{"formula": "5-layer stack of WS2 in AbA CaC BcB CaC AbA stacking", "case": "bottom-up stacking notation, uppercase anions", "xc": "HSE06 on r²SCAN+rVV10 geometries", "remark": "not checked against measurements", "conduction band edge at K with respect to the vacuum level above the slab [eV]": -3.901, "CBM weight on layer 1 from the bottom [%]": 0.00, "CBM weight on layer 2 from the bottom [%]": 0.00, "CBM weight on layer 3 from the bottom [%]": 100, "CBM weight on layer 4 from the bottom [%]": 0.00, "CBM weight on layer 5 from the bottom [%]": 0.00}
{"formula": "5-layer stack of WSe2 in AbA BcB CbC BaB AbA stacking", "case": "bottom-up stacking notation, uppercase anions", "xc": "HSE06 on r²SCAN+rVV10 geometries", "remark": "not checked against measurements", "conduction band edge at a fraction 0.53 of the path from Γ to K with respect to the vacuum level above the slab [eV]": -3.652, "CBM weight on layer 1 from the bottom [%]": 13, "CBM weight on layer 2 from the bottom [%]": 31, "CBM weight on layer 3 from the bottom [%]": 34, "CBM weight on layer 4 from the bottom [%]": 16, "CBM weight on layer 5 from the bottom [%]": 6}